Calculated properties

| Compound | Space group | Case | Functional | Result |
|---|---|---|---|---|
| ordered In₀.₅Ga₀.₂₅Al₀.₂₅Sb | I4̄, #82 | - | HSE06 | computed Eg (direct) 0.826 eV; harmonic mean of the directional hole effective masses 0.101 m_0 |
| Rb2GeF4Br2 | I4/mmm | +2.25% biaxial strain in the (100) plane, other dimensions held | r²SCAN | mean nearest-neighbour (NN) spacing 2.197 angstrom; minimum distance from Rb to its nearest neighbors 2.888 angstrom; first-shell Rb bond distance (max.) 2.908 angstrom |
| lead zirconium hafnium oxide (Pb₃Zr₂HfO₉) | P3m1, #156 | - | GGA-PBEsol | harmonic mean of the directional hole effective masses 0.873 m_0; GH 57.09 GPa; polycrystalline Young's modulus (Hill) 149.8 GPa; elastic modulus C11 238.9 GPa; elastic modulus C12 105.3 GPa |
| La₂Ru₃Mn intermetallic | R3̄m, #166 | - | SevenNet-l3i5 (machine-learned potential) | volume 19 Å³ per atom |